Relaxed structures from a DFT study of atomic H adsorbed on Ru/Si-terminated CsCl-type RuSi(110) precovered with 10.3 Si per nm²

They can include metastable forms and reference structures, such as a clean host or a free molecule. Learned potentials proposed many of the starting structures, and made any amorphous part.

A slab (Ru32Si42), relaxed in rev-vdW-DF2 with the first 32 atoms held:
74
Lattice="10.1525 0 0 -3.3842 9.5719 0 0 0 22.5" pbc="T T F"
Ru 0.846 1.196 6
Si 3.384 1.196 6
Ru 5.922 1.196 6
Si 8.46 1.196 6
Si 0 3.59 6
Ru 2.538 3.59 6
Si 5.076 3.59 6
Ru 7.614 3.59 6
Ru -0.846 5.982 6
Si 1.692 5.982 6
Ru 4.23 5.982 6
Si 6.768 5.982 6
Si -1.692 8.375 6
Ru 0.846 8.375 6
Si 3.384 8.375 6
Ru 5.922 8.375 6
Si 0 0 8.072
Ru 2.538 0 8.072
Si 5.076 0 8.072
Ru 7.614 0 8.072
Ru -0.846 2.393 8.072
Si 1.692 2.393 8.072
Ru 4.23 2.393 8.072
Si 6.768 2.393 8.072
Si -1.692 4.786 8.072
Ru 0.846 4.786 8.072
Si 3.384 4.786 8.072
Ru 5.922 4.786 8.072
Ru -2.538 7.179 8.072
Si 0 7.179 8.072
Ru 2.538 7.179 8.072
Si 5.076 7.179 8.072
Ru 0.846 1.196 10.11
Ru 2.546 3.6 10.107
Ru 7.622 3.584 10.145
Ru 0.839 8.381 10.145
Ru 5.914 8.364 10.107
Si 3.372 1.224 10.159
Ru 5.922 1.197 10.152
Si 8.473 1.169 10.16
Si 0.03 3.587 10.16
Si 5.069 3.611 10.167
Ru -0.846 5.982 10.152
Si 1.715 5.982 10.167
Ru 4.23 5.982 10.152
Si 6.746 5.982 10.167
Si -1.722 8.378 10.16
Si 3.392 8.354 10.167
Si 6.798 2.401 12.143
Si 8.463 4.756 12.143
Si -0.002 7.209 12.143
Si 1.663 9.564 12.142
Ru 2.483 0.039 12.206
Ru -0.791 2.354 12.206
Si 1.716 2.427 12.207
Ru 4.186 2.453 12.194
Ru 0.917 4.764 12.194
Ru 7.543 7.2 12.194
Ru 4.274 9.512 12.194
Si 6.744 9.537 12.207
Si 3.399 4.806 12.324
Ru 5.889 4.809 12.275
Ru 2.571 7.156 12.274
Si 5.062 7.158 12.324
Si 4.226 1.005 14.22
Si 7.617 1.385 14.222
Si -0.46 4.321 14.221
Si -1.232 7.645 14.221
Si 5.726 3.083 14.273
Si 7.462 5.538 14.272
Si 0.999 6.427 14.272
Si 2.733 8.88 14.271
Si 1.948 0.416 14.612
Si -0.259 1.977 14.613

A slab (Ru32Si42), relaxed in rev-vdW-DF2 with the first 32 atoms held:
74
Lattice="10.1525 0 0 -3.3842 9.5719 0 0 0 22.5" pbc="T T F"
Ru 0.846 1.196 6
Si 3.384 1.196 6
Ru 5.922 1.196 6
Si 8.46 1.196 6
Si 0 3.59 6
Ru 2.538 3.59 6
Si 5.076 3.59 6
Ru 7.614 3.59 6
Ru -0.846 5.982 6
Si 1.692 5.982 6
Ru 4.23 5.982 6
Si 6.768 5.982 6
Si -1.692 8.375 6
Ru 0.846 8.375 6
Si 3.384 8.375 6
Ru 5.922 8.375 6
Si 0 0 8.072
Ru 2.538 0 8.072
Si 5.076 0 8.072
Ru 7.614 0 8.072
Ru -0.846 2.393 8.072
Si 1.692 2.393 8.072
Ru 4.23 2.393 8.072
Si 6.768 2.393 8.072
Si -1.692 4.786 8.072
Ru 0.846 4.786 8.072
Si 3.384 4.786 8.072
Ru 5.922 4.786 8.072
Ru -2.538 7.179 8.072
Si 0 7.179 8.072
Ru 2.538 7.179 8.072
Si 5.076 7.179 8.072
Ru 0.843 1.197 10.131
Ru 5.93 1.208 10.148
Ru 2.54 3.589 10.131
Ru 7.606 3.579 10.147
Ru -0.847 5.982 10.135
Ru 4.232 5.98 10.132
Ru 0.846 8.376 10.135
Ru 5.921 8.377 10.131
Si 3.4 1.191 10.164
Si 8.477 1.184 10.164
Si -0.017 3.595 10.164
Si 5.059 3.601 10.164
Si 1.698 5.978 10.167
Si 6.779 5.968 10.164
Si -1.698 8.379 10.167
Si 3.373 8.389 10.164
Si 1.692 2.393 12.141
Si 5.076 7.178 12.142
Ru 2.555 0.015 12.206
Si 5.097 0.03 12.214
Ru -0.826 2.38 12.246
Ru 4.209 2.405 12.246
Si 6.769 2.393 12.191
Ru 0.828 4.77 12.206
Si 3.358 4.805 12.229
Ru 5.904 4.8 12.247
Si 8.44 4.756 12.214
Si 0 7.179 12.236
Ru 2.546 7.199 12.206
Ru 7.605 7.157 12.206
Si -3.358 9.553 12.229
Ru 4.248 9.557 12.247
Si 7.845 1.632 14.245
Si 2.839 1.741 14.246
Si 0.544 3.043 14.247
Si 5.691 3.151 14.245
Si 6.072 6.314 14.248
Si 4.079 8.042 14.247
Si 0.312 5.481 14.528
Si -1.703 6.906 14.527
Si 1.701 7.448 14.526
Si -0.315 8.873 14.527

A slab (Ru32Si42), relaxed in rev-vdW-DF2 with the first 32 atoms held:
74
Lattice="10.1525 0 0 -3.3842 9.5719 0 0 0 22.5" pbc="T T F"
Ru 0.846 1.196 6
Si 3.384 1.196 6
Ru 5.922 1.196 6
Si 8.46 1.196 6
Si 0 3.59 6
Ru 2.538 3.59 6
Si 5.076 3.59 6
Ru 7.614 3.59 6
Ru -0.846 5.982 6
Si 1.692 5.982 6
Ru 4.23 5.982 6
Si 6.768 5.982 6
Si -1.692 8.375 6
Ru 0.846 8.375 6
Si 3.384 8.375 6
Ru 5.922 8.375 6
Si 0 0 8.072
Ru 2.538 0 8.072
Si 5.076 0 8.072
Ru 7.614 0 8.072
Ru -0.846 2.393 8.072
Si 1.692 2.393 8.072
Ru 4.23 2.393 8.072
Si 6.768 2.393 8.072
Si -1.692 4.786 8.072
Ru 0.846 4.786 8.072
Si 3.384 4.786 8.072
Ru 5.922 4.786 8.072
Ru -2.538 7.179 8.072
Si 0 7.179 8.072
Ru 2.538 7.179 8.072
Si 5.076 7.179 8.072
Ru 0.863 1.181 10.13
Ru 5.925 1.221 10.139
Si 0.026 3.577 10.135
Ru 2.554 3.568 10.094
Ru 7.595 3.603 10.147
Ru -0.856 5.966 10.124
Ru 4.221 6.001 10.133
Ru 0.821 8.398 10.14
Ru 5.928 8.355 10.114
Si 3.394 1.217 10.166
Si 8.472 1.155 10.162
Si 5.054 3.644 10.202
Si 1.735 5.979 10.182
Si 6.732 5.971 10.174
Si -1.707 8.38 10.15
Si 3.385 8.35 10.156
Si 6.795 2.423 12.14
Si -0.068 7.151 12.107
Si 5.145 0.024 12.162
Ru -0.824 2.365 12.168
Si 1.736 2.449 12.181
Si -1.651 4.751 12.165
Ru 0.886 4.776 12.155
Ru 2.41 7.194 12.239
Ru 7.595 7.213 12.208
Ru 4.273 9.542 12.156
Si 6.756 9.541 12.21
Ru 2.506 0.052 12.268
Ru 4.237 2.425 12.253
Ru 5.86 4.853 12.306
Si 4.981 7.168 12.283
Si 3.41 4.807 12.825
Si 7.695 1.38 14.142
Si 0.994 8.142 14.235
Si 3.997 1.08 14.348
Si 5.776 3.043 14.307
Si -0.311 4.567 14.3
Si 7.513 5.592 14.276
Si -1.471 7.901 14.323
Si 1.952 5.724 14.465
Si 1.653 0.695 14.563
Si -0.293 2.203 14.58

A slab (Ru32Si42), relaxed in rev-vdW-DF2 with the first 32 atoms held:
74
Lattice="10.1525 0 0 -3.3842 9.5719 0 0 0 22.5" pbc="T T F"
Ru 0.846 1.196 6
Si 3.384 1.196 6
Ru 5.922 1.196 6
Si 8.46 1.196 6
Si 0 3.59 6
Ru 2.538 3.59 6
Si 5.076 3.59 6
Ru 7.614 3.59 6
Ru -0.846 5.982 6
Si 1.692 5.982 6
Ru 4.23 5.982 6
Si 6.768 5.982 6
Si -1.692 8.375 6
Ru 0.846 8.375 6
Si 3.384 8.375 6
Ru 5.922 8.375 6
Si 0 0 8.072
Ru 2.538 0 8.072
Si 5.076 0 8.072
Ru 7.614 0 8.072
Ru -0.846 2.393 8.072
Si 1.692 2.393 8.072
Ru 4.23 2.393 8.072
Si 6.768 2.393 8.072
Si -1.692 4.786 8.072
Ru 0.846 4.786 8.072
Si 3.384 4.786 8.072
Ru 5.922 4.786 8.072
Ru -2.538 7.179 8.072
Si 0 7.179 8.072
Ru 2.538 7.179 8.072
Si 5.076 7.179 8.072
Ru 5.92 8.392 10.046
Ru 0.862 1.212 10.112
Ru 5.918 1.206 10.113
Si 8.489 1.198 10.122
Ru 4.225 5.963 10.109
Si 3.422 8.345 10.149
Ru 0.84 8.38 10.139
Si 3.374 1.192 10.167
Si 0.016 3.624 10.216
Ru 2.543 3.59 10.15
Si 5.067 3.599 10.18
Ru 7.63 3.597 10.152
Ru -0.833 5.973 10.16
Si 1.716 5.98 10.207
Si 6.708 5.95 10.163
Si -1.74 8.354 10.156
Si 5.066 0.002 12.13
Ru 7.645 0.029 12.129
Si 6.819 2.362 12.137
Si -0.021 7.183 12.13
Ru 7.485 7.158 12.131
Si 6.715 9.519 12.142
Ru 4.19 2.32 12.232
Ru -0.774 2.368 12.209
Si 1.715 2.414 12.21
Ru 5.828 4.678 12.223
Ru 2.639 7.284 12.206
Ru -0.947 9.533 12.224
Ru 0.929 4.806 12.297
Si 3.376 4.839 12.283
Si 8.326 4.799 12.392
Si 5.101 7.002 12.725
Si -1.44 7.688 14.127
Si 7.781 1.409 14.216
Si 5.772 3.039 14.296
Si 4.185 1.059 14.354
Si -0.573 4.327 14.405
Si 0.657 6.409 14.387
Si 1.953 8.397 14.415
Si -0.083 2.02 14.548
Si 4.278 8.433 14.458
Si 1.911 0.445 14.602

A slab (HRu32Si42), relaxed in rev-vdW-DF2 with the first 32 atoms held:
75
Lattice="10.1525 0 0 -3.3842 9.5719 0 0 0 22.5" pbc="T T F"
Ru 0.846 1.196 6
Si 3.384 1.196 6
Ru 5.922 1.196 6
Si 8.46 1.196 6
Si 0 3.59 6
Ru 2.538 3.59 6
Si 5.076 3.59 6
Ru 7.614 3.59 6
Ru -0.846 5.982 6
Si 1.692 5.982 6
Ru 4.23 5.982 6
Si 6.768 5.982 6
Si -1.692 8.375 6
Ru 0.846 8.375 6
Si 3.384 8.375 6
Ru 5.922 8.375 6
Si 0 0 8.072
Ru 2.538 0 8.072
Si 5.076 0 8.072
Ru 7.614 0 8.072
Ru -0.846 2.393 8.072
Si 1.692 2.393 8.072
Ru 4.23 2.393 8.072
Si 6.768 2.393 8.072
Si -1.692 4.786 8.072
Ru 0.846 4.786 8.072
Si 3.384 4.786 8.072
Ru 5.922 4.786 8.072
Ru -2.538 7.179 8.072
Si 0 7.179 8.072
Ru 2.538 7.179 8.072
Si 5.076 7.179 8.072
Ru 0.853 1.198 10.118
Ru 2.56 3.59 10.121
Ru 7.624 3.586 10.146
Ru 0.833 8.37 10.135
Ru 5.902 8.376 10.118
Si 3.37 1.221 10.155
Ru 5.939 1.193 10.153
Si 8.483 1.182 10.151
Si 0.03 3.587 10.159
Si 5.068 3.614 10.17
Ru -0.852 5.98 10.151
Si 1.709 5.972 10.152
Ru 4.217 5.994 10.157
Si 6.745 5.984 10.161
Si -1.728 8.379 10.16
Si 3.394 8.36 10.168
Si 6.789 2.428 12.135
Si 8.467 4.758 12.148
Si -0.01 7.201 12.137
Si 1.624 9.563 12.087
Ru 2.49 0.028 12.221
Ru -0.783 2.355 12.212
Si 1.726 2.429 12.218
Ru 4.209 2.416 12.221
Ru 0.927 4.773 12.182
Ru 7.533 7.202 12.195
Ru 4.276 9.523 12.24
Si 6.75 9.536 12.223
Si 3.402 4.803 12.324
Ru 5.883 4.816 12.258
Ru 2.56 7.206 12.288
Si 5.053 7.164 12.312
Si 7.688 1.534 14.185
Si -0.44 4.387 14.241
Si -1.223 7.657 14.21
Si 2.821 8.923 14.154
Si 4.32 1.012 14.282
Si 5.749 3.146 14.288
Si 7.451 5.546 14.272
Si 0.995 6.438 14.261
Si 2.017 0.429 14.632
Si -0.185 2.048 14.626
H 3.157 8.458 15.537

A slab (HRu32Si42), relaxed in rev-vdW-DF2 with the first 32 atoms held:
75
Lattice="10.1525 0 0 -3.3842 9.5719 0 0 0 22.5" pbc="T T F"
Ru 0.846 1.196 6
Si 3.384 1.196 6
Ru 5.922 1.196 6
Si 8.46 1.196 6
Si 0 3.59 6
Ru 2.538 3.59 6
Si 5.076 3.59 6
Ru 7.614 3.59 6
Ru -0.846 5.982 6
Si 1.692 5.982 6
Ru 4.23 5.982 6
Si 6.768 5.982 6
Si -1.692 8.375 6
Ru 0.846 8.375 6
Si 3.384 8.375 6
Ru 5.922 8.375 6
Si 0 0 8.072
Ru 2.538 0 8.072
Si 5.076 0 8.072
Ru 7.614 0 8.072
Ru -0.846 2.393 8.072
Si 1.692 2.393 8.072
Ru 4.23 2.393 8.072
Si 6.768 2.393 8.072
Si -1.692 4.786 8.072
Ru 0.846 4.786 8.072
Si 3.384 4.786 8.072
Ru 5.922 4.786 8.072
Ru -2.538 7.179 8.072
Si 0 7.179 8.072
Ru 2.538 7.179 8.072
Si 5.076 7.179 8.072
Si 8.463 1.147 10.139
Ru 0.828 1.21 10.118
Si 3.386 1.215 10.134
Ru 5.94 1.171 10.139
Ru 2.546 3.594 10.119
Si 5.085 3.632 10.144
Ru 7.62 3.593 10.13
Ru 0.837 8.378 10.143
Ru 5.905 8.366 10.12
Si 0.011 3.587 10.155
Ru -0.85 5.975 10.162
Si 1.704 5.962 10.192
Ru 4.233 5.979 10.156
Si 6.758 5.981 10.182
Si 3.385 8.348 10.165
Si -1.721 8.385 10.154
Si 5.022 0.005 12.145
Si 6.773 2.426 12.077
Ru 4.259 2.466 12.147
Si -0.009 7.195 12.124
Ru 2.489 0.072 12.182
Ru 9.252 2.319 12.202
Si 1.802 2.419 12.178
Ru 0.826 4.674 12.22
Ru 2.538 7.128 12.25
Ru 7.559 7.239 12.213
Si 6.736 9.551 12.214
Si -1.673 4.743 12.258
Si 3.4 4.809 12.317
Ru 5.924 4.839 12.274
Si 5.059 7.155 12.324
Ru 4.258 9.478 12.263
Si 7.815 1.569 14.079
Si 0.438 2.672 14.205
Si 5.821 3.104 14.236
Si -1.19 7.904 14.174
Si 4.343 1.121 14.262
Si 7.436 5.723 14.326
Si 1.089 6.808 14.313
Si 2.727 8.915 14.256
Si -0.331 4.877 14.473
Si 2.041 0.717 14.582
H 8.297 1.388 15.493
